[binary-encounter-Bethe (BEB) theory on G0W0 levels//ωB97X-D3(BJ)] gaseous Bi(OMe), name: methoxobismuth (remark: this method missed its lab check): peak total electron-impact ionization cross section = 10.0 Å²
[HISS] substitutional nitrogen (N_O) near the interface in an amorphous HfO2-on-InGaZn4O7 stack, both layers amorphous, 6.5 Å into the amorphous InGaZn4O7 from interface 2, at a site bonded to 1 Ga + 1 In + 2 Zn (remark: one site in one model; the glass itself may hold the carrier; includes a wider rearrangement of the stack; not converged with the cell's size; an unsure charge correction; the same calculation in HSE06 missed its lab check): transition level above valence band of amorphous InGaZn4O7 (+5/-1) = 2.44 eV
[RPBE-D3//r²SCAN+rVV10] W(CO)6 adsorbed on fluorinated β-Ga2O3(010) with 2.9 terminal and 8.7 bridging F per nm², coverage 0.73 per nm², intact (remark: not checked against measurements; the surface is metastable, as it has a lower form): adsorption energy (negative if bound) = -0.54 eV
[harmonic transition-state theory on rev-vdW-DF2] the reaction AlH(CH3)2I* → AlH(CH3)I* + CH3* on Al/Cu-terminated θ-CuAl2(101) (remark: this method missed its lab check on barriers; a bond is so stretched that an adsorbate may be little more than its pieces; the surface itself rearranges; the barrier may be far too high, as the path may not begin at the reactant's lowest pose): log10 of the forward rate constant in s⁻¹ (200 °C) = 3.1, log10 of the forward rate constant in s⁻¹ (300 °C) = 4.6, log10 of the forward rate constant in s⁻¹ (400 °C) = 5.7
[RPBE ΔSCF on r²SCAN+rVV10 geometries] pristine (010) facet of Pnma NiSi (smallest lattice constant b), C atom (bonded to 3 H and N; one of 6 alike) of intact adsorbed HfCp(NMe2)3, coverage 0.44 per nm² (remark: its lab check passed, but had no case like this; the thin slab distorts; the surface is metastable, as it has a lower form): core-level C 1s binding energy (from the Fermi level, calibrated to one measured line) = 285.77 eV
[DFT (r2SCAN)] HfZrO4 [Pc, No. 7], (La_Zr–v_O) defect complex, on the O site with 1 Hf + 2 Zr neighbours at a mean 2.11 Å, net spin 0 μB at charge -1 and 1 μB at charge -2 (remark: one charge is never the lowest (negative U); the host also self-traps holes; such energies were too low in their lab check): vertical emission energy if radiative (hole capture at charge -2) = 3.61 eV
[r²SCAN+rVV10] H-passivated 4H-SiC(0001), one H per surface Si, after H→Cl exchange of 12.2 atoms per nm², 0.98 nm² cell (remark: a rebuilt layer, which a real surface needn't reach; on the hexagonally stacked one of this polytype's two terraces; this method missed its lab check on level shifts): shift of the vacuum level from the unmodified surface (against the potential deep in the slab) = 0.68 eV
[r²SCAN molecular dynamics] (2×1)-O phase on Mo(110), with half a monolayer of O in threefold hollow sites, one impact of a neutral 15 eV Ar atom, incident along the normal, on a line that passes 0.97 Å from Mo 0.1 Å below the top and 1.70 Å from Mo at the top, slab at 0 K, depths below the host's highest atom, negative above it (remark: one trajectory, not a mean): kinetic energy of the slab (at 1.3 fs) = 0.00 eV, kinetic energy of the slab (at 8.9 fs) = 0.00 eV, kinetic energy of the slab (at 16.6 fs) = 0.00 eV, kinetic energy of the slab (at 24.4 fs) = 0.02 eV, kinetic energy of the slab (at 33 fs) = 0.44 eV, kinetic energy of the slab (at 37.4 fs) = 1.85 eV
[RPBE on r²SCAN geometries] RuSi [Pm-3m, No. 221], Be diffusion by exchange with a vacancy, on Ru's site, paired with a vacancy of Ru (remark: not checked against measurements): solute-vacancy binding energy (positive if they attract) = 0.10 eV
[DFT (r2SCAN)] defect complex of C_O and H near the interface of amorphous HfO2 on amorphous InGa3Zn2O8, 6.8 Å into the amorphous InGa3Zn2O8 from interface 2 (remark: one site in one model; one charge is only metastable; the glass itself may hold the carrier; the passivant doesn't stay bonded at the defect; includes a wider rearrangement of the stack; an unsure charge correction; the same calculation in HSE06 missed its lab check): transition level above valence band of amorphous InGa3Zn2O8 (+7/-1) = 1.83 eV
[DFT (r2SCAN)] GaAlAs2:S (P-4m2, 6.25% of As sites, [S] = 1.4×10²¹ cm⁻³), ordered alloy, periodic array of neutral dopants, at the undoped r2SCAN lattice, no spin-orbit coupling (remark: not checked against measurements): shift on doping of the lowest level into which the conduction band edge splits = -0.216 eV, spectral weight of the lowest level into which the conduction band edge splits = 47 %, shift on doping of the second-lowest level into which the conduction band edge splits = -0.066 eV, spectral weight of the second-lowest level into which the conduction band edge splits = 49 %
[HSE06 ΔSCF] Al2O3 on arsenic-terminated (001) In0.5Ga0.5As, As atom (bonded to 1 H at 1.50 Å, 1 Al at 2.45 Å, 1 Ga at 2.52 Å and 1 In at 2.65 Å; bonded to the added H; 1.4 Å into the In0.5Ga0.5As from the interface) at a regular As-As bond with added 2 H (charge 0; 1.2 Å into the In0.5Ga0.5As from the interface) in a stack (remark: atoms' shifts narrowly missed their lab check; one small model of the interface; the alloy is an ordered stand-in; atoms move off their sites): core-level As 3d binding-energy shift (relative to the mean line inside the In0.5Ga0.5As without the defect) = 0.37 eV
[HSE06 on r²SCAN geometries] amorphous In-Ga-Zn oxide (In:Ga:Zn = 3:2:1), 24 Ga atoms, defect-free, quenched sample 6 (remark: such values missed their lab check; a learned potential made the glass): mean size of the quadrupole coupling C_Q of ⁷¹Ga (over all) = 16.6 MHz, mean size of the quadrupole coupling C_Q of ⁷¹Ga (over the 18 bonded to 4 O) = 16.6 MHz, mean size of the quadrupole coupling C_Q of ⁷¹Ga (over the 5 bonded to 5 O) = 14.6 MHz
[r²SCAN on r²SCAN+rVV10 geometries] T-phase (P42/nmc) ZrO2 (101) film with 6 layers of metal ions and vacuum on both sides, indexed on a 3.6 × 3.6 × 5.2 Å cell, 1×2 cell, bare, doped with 2 La for Zr and 1 O vacancy per 91 Å² cell, dopants in the second cation layer (remark: the same calculation in r2SCAN+rVV10 missed its lab check; the doped film is only metastable with the dopants in the middle): segregation energy from the film's middle (negative if favorable) = -0.728 eV per La
[DFT (r2SCAN)] amorphous indium zinc oxide with an atomic In:Zn ratio of 2:1, O atom (bonded to 3 In and 1 Zn at 2.09 to 2.20 Å), defect-free, quenched sample 6 (remark: such values missed their lab check; a learned potential made the glass): quadrupole coupling C_Q of ¹⁷O = 3.10 MHz, field-gradient asymmetry η = 0.77
[DFT (r2SCAN)] gold at the coincidence-lattice interface between Ru(0001) and the O-terminated (0001) face of α-quartz SiO2, substituting for Ru 0.7 Å from the interface plane, one solute atom per 0.82 nm², matched at 13:4 surface cells, rotated by 13.9°, SiO2 strained by -0.9% and -0.9% (remark: not checked against measurements; an idealized interface, with no sites tried inside the SiO2): segregation energy from a substitutional site in bulk Ru (negative if bound) = -0.67 eV